Q: What does r2SCAN+rVV10 give for BaUS3 (Pnma)?
A: The electrons per atom (filled shells, Ba 5p) is 6.0, the band centre from the valence band top (filled shells, Ba 5p) is -13.23 eV, the electrons per atom (filled shells, U 6d) is 2.4, the electrons per atom (filled shells, U 5f) is 2.9, the band centre from the valence band top (filled shells, U 5f) is -1.00 eV and the electrons per atom (filled shells, S 3p) is 4.7.

Task: estimate the r2SCAN+rVV10 result for Rb4UPu3S8 (R-3m, rhombohedral).
Answer: electrons per atom (filled shells, Pu 5f) 5.3, band centre from the valence band top (filled shells, Pu 5f) -1.05 eV, electrons per atom (filled shells, S 3p) 4.7 and band centre from the valence band top (filled shells, S 3p) -3.43 eV

Task: estimate the DFT-r2SCAN result for zircon-type YbPO4.
Answer: electrons per atom (filled shells, O 2p) 5.0 and band centre from the valence band top (filled shells, O 2p) -2.85 eV

Q: What does r2SCAN+rVV10 give for Li2UBr6 (P-31c, trigonal)?
A: The electrons per atom (filled shells, U 6d) is 2.2, the electrons per atom (filled shells, U 5f) is 2.9, the band centre from the valence band top (filled shells, U 5f) is -0.75 eV, the electrons per atom (filled shells, Br 4p) is 5.4 and the band centre from the valence band top (filled shells, Br 4p) is -2.62 eV.